Simulation summary

Li3LaSb2 (space group P-3m1, no. 164) by r²SCAN -> volume 23.2 Å³ per atom